Calculated properties

DD-RSH-CAM with spin-orbit coupling gives Sc₂IF₅ (space group P4/mbm) a computed energy by which the lowest direct gap exceeds the band gap with the DD-RSH-CAM functional of 0.00 eV.

DD-RSH-CAM with spin-orbit coupling gives Zr2Ru3OsSi2 (space group Pn-3m) a computed energy by which the lowest direct gap exceeds the band gap with the DD-RSH-CAM functional of 0.00 eV.